With PBEsol, we obtain for Ba₂LaAsO₆ (#12) an atomic volume of 14.6 Å³/atom.